Simulation summary

r2SCAN run on monoclinic TiPaO4 (space group P2/c) finished: calculated smallest direct gap = 0.43 eV, calculated fundamental gap including spin–orbit effects = 0.35 eV
HSE06 run on monoclinic PaAgSiO5 (space group C2/c) finished: calculated smallest direct gap = 4.57 eV, calculated fundamental gap including spin–orbit effects = 4.35 eV, calculated Eg^dir (with SOC) = 4.41 eV
HSE06 run on rhombohedral IrBa3KO6 (space group R-3c) finished: calculated smallest direct gap = 1.60 eV
r2SCAN+rVV10 run on trigonal TmGdCs2S4 (space group P-3m1) (remark: 4f levels left out) finished: calculated smallest direct gap = 2.50 eV
GW (G0W0@r2SCAN) run on tetragonal AgPN2 (space group I-42d) finished: calculated smallest direct gap = 4.25 eV, Z_VBM = 0.79, Z(CBM) = 0.82, calculated fundamental gap including spin–orbit effects = 3.41 eV, calculated Eg^dir (with SOC) = 4.15 eV
HSE06 run on tetragonal InPO4 (space group I41/amd) finished: calculated smallest direct gap = 5.14 eV, calculated fundamental gap including spin–orbit effects = 5.14 eV [expt.: InPO4 (orthorhombic, Cmcm): band gap 4.5 eV]
HSE06 run on monoclinic CH3O3PSn (space group P21/c) finished: calculated smallest direct gap = 4.90 eV, calculated fundamental gap including spin–orbit effects = 4.88 eV, calculated Eg^dir (with SOC) = 4.88 eV
HSE06 run on rhombohedral RuLi6KO6 (space group R-3m) finished: calculated smallest direct gap = 3.30 eV